Calculations on the Zr(Ho) defect in CsHoCdTe3 (Cmcm) with r2SCAN+rVV10 with HSE06 band edges (remark: 4f levels left out) yield an E(+/0) - E_VBM of 1.15 eV, an E_CBM - E(+/0) of 1.04 eV, an E(0/-) - E_VBM of 1.91 eV and an E_CBM - E(0/-) of 0.28 eV.
Calculations on S vacancy in Sc2TeS2 (Immm) with DD-RSH-CAM (remark: further charges may be stable) yield an E(2+/+) - E_VBM of 1.10 eV, an E_CBM - E(2+/+) of 0.67 eV, an E(+/0) - E_VBM of 1.48 eV and an E_CBM - E(+/0) of 0.29 eV.
With HSE06, we obtain for the S(F) defect in Hg2(AsO4)F (C2/c) an E(2+/+) - E_VBM of 0.30 eV, an E_CBM - E(2+/+) of 1.91 eV, an E(+/-) - E_VBM of 1.31 eV and an E_CBM - E(+/-) of 0.90 eV.
Calculations on the Si(V) defect in BaZn3V2O8(OH)2 (R-3m) with HSE06 (remark: further charges may be stable; By its imaginary polar vibration the perfect crystal would distort at 0 K, and these numbers are for the undistorted form) yield an E(+/0) - E_VBM of 0.65 eV, an E_CBM - E(+/0) of 4.01 eV, an E(0/-) - E_VBM of 0.81 eV and an E_CBM - E(0/-) of 3.85 eV.
With r2SCAN with HSE06 band edges, we obtain for Ca vacancy in CaMgSe2 (R-3m) an E(2+/-) - E_VBM of 0.46 eV, an E_CBM - E(2+/-) of 2.91 eV, an E(-/2-) - E_VBM of 0.56 eV and an E_CBM - E(-/2-) of 2.81 eV.
Calculations on the Sn(Mg) defect in dolomite-type MgSn(BO3)2 with r2SCAN with HSE06 band edges (remark: further charges may be stable) yield an E(2+/0) - E_VBM of 4.01 eV and an E_CBM - E(2+/0) of 1.83 eV.
Calculations on the V(Se) defect in La3YSe6 (P2_1/c) (crystallographic site 4e, x/a = 0.26, y/b = 0.68, z/c = 0.08) with r2SCAN+rVV10 with HSE06 band edges yield an E(2+/+) - E_VBM of 1.65 eV, an E_CBM - E(2+/+) of 1.01 eV, an E(+/0) - E_VBM of 2.12 eV, an E_CBM - E(+/0) of 0.54 eV, an E(0/-) - E_VBM of 2.31 eV and an E_CBM - E(0/-) of 0.35 eV.
With HSE06, we obtain for the Li(Mg) defect in α-Mg3Sb2 (Wyckoff position 1a (0, 0, 0)) an E(0/-) - E_VBM of 0.00 eV and an E_CBM - E(0/-) of 0.62 eV.
Calculations on the F(Te) defect in zincblende ZnTe with DD-RSH-CAM yield an E(+/-) - E_VBM of 1.61 eV and an E_CBM - E(+/-) of 1.19 eV.
Calculations on interstitial Cu in Cu2WO4 (P-1) with HSE06 yield an E(+/0) - E_VBM of 1.59 eV and an E_CBM - E(+/0) of 0.74 eV.
With HSE06, we obtain for the H(i) defect in B1 YN an E(+/0) - E_VBM of 1.10 eV and an E_CBM - E(+/0) of 0.00 eV.
Calculations on the N(O) defect in Y2Mo3O12 (P-42_1m) (crystallographic site 4e, x/a = 0.37, y/b = 0.87, z/c = 0.69) with HSE06 yield an E(+/0) - E_VBM of 0.87 eV, an E_CBM - E(+/0) of 4.16 eV, an E(0/-) - E_VBM of 2.36 eV and an E_CBM - E(0/-) of 2.67 eV.
Calculations on the C(O)-Ca(Zr) complex in monoclinic ZrO2 with HSE06 (remark: the host may rearrange around C_O–Ca_Zr(+1)) yield an E(+/-) - E_VBM of 3.45 eV and an E_CBM - E(+/-) of 1.76 eV.
With r2SCAN with HSE06 band edges, we obtain for Au vacancy in Au2(Se2O5)(SeO3)2 (C2/c) (site 4c at 0.25 0.25 0) (remark: further charges may be stable) an E(2-/3-) - E_VBM of 2.34 eV and an E_CBM - E(2-/3-) of 0.64 eV.
With r2SCAN with HSE06 band edges, we obtain for Ti on Si's site in Si2ON2 (Cmc21) an E(0/-) - E_VBM of 4.65 eV and an E_CBM - E(0/-) of 1.95 eV.
With HSE06, we obtain for the Mg(In) defect in AgIn3P2Se2 (P-4m2) (2f position, fractional coordinates 0.5, 0.5, 0.26) an E(0/-) - E_VBM of 0.07 eV and an E_CBM - E(0/-) of 0.88 eV.
Calculations on the Sr(Ag) defect in AgZn2AlS4 (I-42m) with r2SCAN with HSE06 band edges yield an E(+/0) - E_VBM of 3.04 eV and an E_CBM - E(+/0) of 0.04 eV.
Calculations on the Si(Al)-Si(Al) complex in wurtzite AlN with HSE06 (remark: at or just beyond a band edge in HSE06) yield an E(0/2-) - E_VBM of 5.68 eV and an E_CBM - E(0/2-) of -0.08 eV.
Calculations on the Zn(S) defect in AgZnPS4 (Pna2_1) (Wyckoff position 4a (0.11, 0.75, 0.33)) with r2SCAN with HSE06 band edges yield an E(2+/+) - E_VBM of 1.07 eV, an E_CBM - E(2+/+) of 2.33 eV, an E(+/0) - E_VBM of 1.30 eV, an E_CBM - E(+/0) of 2.10 eV, an E(0/2-) - E_VBM of 2.03 eV and an E_CBM - E(0/2-) of 1.37 eV.
With HSE06, we obtain for the H(i) defect in Ca2NF (Fd-3m) an E(+/-) - E_VBM of 1.41 eV and an E_CBM - E(+/-) of 1.58 eV.
With DD-RSH-CAM, we obtain for the V(O) defect in Rh2O3(II)-type Al2O3 (4c site (0, 0.95, 0.25)) (remark: further charges may be stable) an E(2+/+) - E_VBM of 5.45 eV, an E_CBM - E(2+/+) of 3.87 eV, an E(+/0) - E_VBM of 5.62 eV and an E_CBM - E(+/0) of 3.71 eV.
With r2SCAN with HSE06 band edges, we obtain for N on O's site in Sr2CuGaO3S (P4/nmm) (site 4f at 0.75 0.25 0.29) (remark: further charges may be stable) an E(0/-) - E_VBM of 0.53 eV and an E_CBM - E(0/-) of 1.53 eV.
Calculations on the Cl(i) defect in alpha-Ge with r2SCAN with HSE06 band edges yield an E(+/0) - E_VBM of 0.76 eV and an E_CBM - E(+/0) of 0.00 eV.
Calculations on the F(Se) defect in Zn3GaAlSe6 (R3) (Wyckoff position 3a (0, 0, 0.63)) with HSE06 (remark: further charges may be stable) yield an E(+/-) - E_VBM of 2.52 eV and an E_CBM - E(+/-) of 0.06 eV.
Calculations on the V(Ag) defect in orthorhombic AgInS2 with HSE06 yield an E(0/-) - E_VBM of 0.08 eV and an E_CBM - E(0/-) of 1.52 eV.
With DD-RSH-CAM, we obtain for the H(i) defect in X2-Y2SiO5 an E(+/-) - E_VBM of 5.57 eV and an E_CBM - E(+/-) of 2.67 eV.
With HSE06, we obtain for the Sc(Cu) defect in BaCuScS3 (Cmcm) (remark: further charges may be stable) an E(2+/+) - E_VBM of 1.64 eV, an E_CBM - E(2+/+) of 0.13 eV, an E(+/0) - E_VBM of 1.74 eV and an E_CBM - E(+/0) of 0.03 eV.
With DD-RSH-CAM, we obtain for interstitial H in CaZn(CO3)2 (R-3) an E(+/-) - E_VBM of 5.10 eV and an E_CBM - E(+/-) of 3.86 eV.
With r2SCAN+rVV10 with HSE06 band edges, we obtain for the Li(Zn) defect in ordered Cd0.5Zn0.5Se (Cm) (Wyckoff position 2a (0.75, 0, 0.24)) an E(0/-) - E_VBM of 0.06 eV and an E_CBM - E(0/-) of 1.79 eV.
With r2SCAN with HSE06 band edges, we obtain for the S(P) defect in Li4SrP2 (R-3m) an E(+/0) - E_VBM of 1.62 eV and an E_CBM - E(+/0) of 0.03 eV.
Calculations on the H(i) defect in rutile SnO2 (P4_2/mnm) with r2SCAN with HSE06 band edges yield an E(+/0) - E_VBM of 2.82 eV and an E_CBM - E(+/0) of 0.03 eV.
With HSE06, we obtain for the P(Si) defect in SiSe2 (I-42d) an E(+/0) - E_VBM of 1.88 eV, an E_CBM - E(+/0) of 1.39 eV, an E(0/-) - E_VBM of 1.95 eV and an E_CBM - E(0/-) of 1.33 eV.